Calculated properties

Calculations on Au7In2Ga2 in C2/m with r²SCAN yield a density of states within about 0.4 eV of the Fermi level of 0.268 states/eV per atom. Calculations on Co5PdAl6 in Cmmm with GGA-PBEsol yield a density of states within about 0.4 eV of the Fermi level of 0.517 states/eV per atom, a spin polarisation near the Fermi level of 17.29 % and a largest spin moment on one atom of 0.301 μB. Calculations on TaNbPt4 in P-3m1 with HISS yield a density of states within about 0.4 eV of the Fermi level of 0.824 states/eV per atom. With HSE, we obtain for NaLaNiCuAs2 in P-6m2 (-1.6% biaxial strain in the (0001) plane) a density of states within about 0.4 eV of the Fermi level of 0.253 states/eV per atom, an energy relative to the unstrained cell of 6.718 meV/atom and a mean in-plane stress, positive in tension of -3.395 GPa. Calculations on Cr3C2 in Pnma (at 3 GPa) with GGA-PBEsol yield a density of states within about 0.4 eV of the Fermi level of 0.675 states/eV per atom. Calculations on MnAu2Al in Pmmm with TM yield a density of states within about 0.4 eV of the Fermi level of 0.442 states/eV per atom and a largest spin moment on one atom of 3.741 μB. With MGGAC, we obtain for WTi2IrO8 in Cmm2 a density of states within about 0.4 eV of the Fermi level of 0.218 states/eV per atom. With GGA-PBEsol, we obtain for Lu6Se5 in C2/m (-1.6% biaxial strain in the (001) plane) a density of states within about 0.4 eV of the Fermi level of 0.506 states/eV per atom, an energy relative to the unstrained cell of 3.765 meV/atom and a mean in-plane stress, positive in tension of -1.496 GPa.